PtRh2Ru (space group I4/mmm), zinc incorporated on the platinum sublattice (ZnPt), 20% Zn-doped / LDA / electronic DOS in a window of about ±0.4 eV centered on the Fermi energy: 1.103 states/eV per atom
D022 vanadium trialuminide, tungsten incorporated on the aluminum sublattice (W_Al) (site 2 of 2), 6.67% W-doped / GGA-PBEsol / electronic DOS in a window of about ±0.4 eV centered on the Fermi energy: 0.539 states/eV per atom